Computed values

EV93 predicts that a neutral Vac_Hf center in Be17Hf2 (space group #166) (supercell size: 38 atoms) has a density of states within about 0.4 eV of the Fermi level of 0.181 states/eV per atom.
rMS-RPBEl predicts that a neutral Vac_Pa center in PaP2 (space group #129) (supercell size: 24 atoms) has a density of states within about 0.4 eV of the Fermi level of 0.575 states/eV per atom.